* HfZrV6Ge4 (space group Amm2), +2.4% biaxial strain parallel to (001), zero out-of-plane strain: DFT-HSE06 calculated VBM–CBM gap 0.00 eV
* thallium lead iodide (TlPbI3) (space group Cmcm), biaxial ε_∥ = +3.6%, (001) plane: HSE06@PBE calculated VBM–CBM gap 2.71 eV [experiment: unstrained TlPbI3 (Cmcm): band gap 2.3 eV (indirect)]
* tetragonal CHN (space group I4mm), at 2 GPa: HSE06+D3 calculated VBM–CBM gap 8.02 eV
* CoCuO4 (space group I4_1md): AM05 calculated VBM–CBM gap 0.00 eV
* SnPt4Te10 (space group C2/m), at 3 gigapascals: DFT (LDA) calculated VBM–CBM gap 0.00 eV
* SnGe12Si (space group R3m), at 2 GPa: DFT-HSE06 calculated VBM–CBM gap 0.30 eV
* CsPdC2N2Br (space group I4/mmm), at 8 gigapascals: TASK calculated VBM–CBM gap 0.48 eV
* Y3HfZn2Al6 (space group R3m): DFT-r2SCAN calculated VBM–CBM gap 0.00 eV
* Ti5Rh4Al (space group P4/mmm), fixed Ti5Mo4Al cell: DFT-PBEsol calculated VBM–CBM gap 0.00 eV
* SiCl2F3I (space group Cmce), at 0.5 GPa: HSE12s+SOC calculated VBM–CBM gap 3.46 eV
* HfNbCGe (space group P-3m1): DFT (LDA) calculated VBM–CBM gap 0.00 eV
* C2H6Mg (space group P2_1/c): HSE06+D3(BJ) calculated VBM–CBM gap 4.88 eV